## MgRh₄ZnGa₂ (space group P4/mmm)
DFT (PBEsol) results
mean density of states in a window of roughly ±0.4 eV centred on E_F: 0.328 states/eV per atom

## TaNiGe (space group Pnma), (001) surface, 3.6 Å film
hybrid DFT (HSE06) results
work function: 4.13 eV

## CaCu₂In (space group Pmma)
r2SCAN+D4 results
mean density of states in a window of roughly ±0.4 eV centred on E_F: 0.367 states/eV per atom

## Ta4CoP (space group P4/mcc), neutral H interstitial, 24-atom cell, from the pure elements
hybrid DFT (HSE06) results
remark: doubtful: it includes the strain energy of another functional's geometry
energy of formation: 0.06 eV

## Sc3Ge4 (space group Cmcm), neutral Ge vacancy (next to 3 Ge and 6 Sc), 42-atom cell, Sc-rich
hybrid DFT (HSE06) results
remark: doubtful: it includes the strain energy of another functional's geometry
energy of formation: 0.16 eV

## Nb₂Pt₂S₇Br (space group Cm), large pair separation
rVV10 results
remark: doubtful: the average over energy may be far from the value at the Fermi level itself, and can even change the other way
mean density of states in a window of roughly ±0.4 eV centred on E_F: 0.414 states/eV per atom

## trigonal Te(0001) surface (space group P3₁21), 7.9 Å thick film
HSEsol results
work function: 5.24 eV
observed: Te (A8, P3121): work function 4.76 eV (photoelectric)

## NbRh8 (space group I4/mmm), (100) surface, 8.1 Å film
r2SCAN+SOC results
work function: 4.38 eV

## Co₂Al₅ (space group P6₃/mmc)
vdW-DF results
remark: doubtful: it includes the strain energy of another functional's geometry
ΔH_f: -0.44 eV/atom
observed: formation enthalpy -294 kJ/mol (ε)

## Sc₄Ag₂ZnAl (space group R3̄m), neutral antisite silver on the scandium sublattice (Ag_Sc) (14-fold site), 32-atom cell, μ_i = μ_i(pure element)
DFT (PBEsol) results
energy of formation: 0.60 eV

## Cd₂Zn₄S₅Se (space group Cm)
hybrid DFT (HSE06) results
calculated largest E_g near the Fermi energy: 2.287 eV
calculated energy gap between occupied and unoccupied states: 2.287 eV

## W₂RuB₂ (space group P4/mbm)
OFR2 results
mean density of states in a window of roughly ±0.4 eV centred on E_F: 0.576 states/eV per atom